[r²SCAN] silicon carbide [No. 216], Sc substituting for Si at the Si core of a 90° Shockley partial, Burgers vector 1/6⟨112⟩, line along ⟨110⟩, glide plane (111), core structure: glide set, with the double-period reconstruction, one defect per 12.3 Å of line (remark: not checked against measurements): transition level above the bulk valence band (+1/0, at the core) = 1.10 eV, transition level above the bulk valence band (0/-1, at the core) = 1.51 eV, transition level above the bulk valence band (0/-1, in the bulk) = 0.31 eV
[r²SCAN+rVV10] tetragonal (P42/nmc) Hf0.5Zr0.5O2 with Li on 6.25% of the cation sites and compensating vacancies on 4.69% of the O sites, stress-free, one quasi-random Hf15Zr15Li2O61 cell (remark: the tetragonal cell is distorted, and is tetragonal only on average; nearer to cubic than to tetragonal): density = 7.865 g/cm³
[r²SCAN] amorphous InGaZnO4 (a-InGaZnO4), In atom (neighbours O at 2.11, 2.14, 2.23, 2.24, 2.28 and 2.35 Å; nearest metal Ga at 3.03 Å; 5.74 Å from the defect) at an O vacancy with one H 2.5 Å away (charge 0; as H on metal; the missing O was bonded to 2 In and 2 Zn; the metals nearest to the vacant site are In at 2.3 Å, Zn at 2.4 Å, Zn at 2.4 Å, In at 2.8 Å and Zn at 2.9 Å) (remark: not checked against measurements; a learned potential made the glass; it may ionize in a larger cell; this method's Ga and In couplings were 30 to 70% too small in two measured radicals; the isotropic part lacks core polarization; this form is never the stable one in HSE06): isotropic ¹¹⁵In hyperfine coupling = 246 MHz, principal ¹¹⁵In hyperfine value (smallest in size) = 242 MHz, principal ¹¹⁵In hyperfine value (middle in size) = 242 MHz, principal ¹¹⁵In hyperfine value (largest in size) = 254 MHz
[LAK on r²SCAN geometries] amorphous 2:3:1 indium-gallium-zinc oxide, O atom (bonded to 1 In and 2 Ga; 3.89 Å from the defect) at an O vacancy (charge +2; the missing O was bonded to 1 In and 2 Ga; nearest metals Ga at 2.3 Å, Ga at 2.4 Å, In at 2.6 Å, Zn at 2.8 Å and Ga at 3.1 Å) (remark: such values missed their lab check; a learned potential made the glass; includes a lasting rearrangement of the glass): quadrupole coupling C_Q of ¹⁷O = 4.21 MHz